First-principles data

Formula; Symmetry; Case; Functional; Remark; Result
monoclinic niobium iridium sulfide Nb2IrS6; C2/m, #12; -; r2SCAN+rVV10; -; theoretical single-layer band gap 0.00 eV
epsilon-Cu3Sn; Pmmn, #59; Sc in dilute solid solution; r²SCAN; it replaces Sn; "ΔH_sol at saturation 1.14 eV; solute-induced volume change -0.3 Å³ per solute atom"
monoclinic SrB2S4; P21/c, #14; S-site vacancy, 4e site, x = 0.37, y = 0.6, z = 0.83, in the growth limit that most favours the defect; r2SCAN with HSE06 band edges; further charges may be stable; ΔHf (EF = E_VBM + Eg/2) 2.38 eV
hexagonal Y3Ir2PdSn3 intermetallic; P-62m, #189; (10-10) face, top layer Sn, then Ir and, on the other side, top layer YPdSn, then Sn; r²SCAN; -; "mean surface energy γ 1.32 J m⁻²; tensile surface stress averaged over both faces and all in-plane directions 1.4 N/m"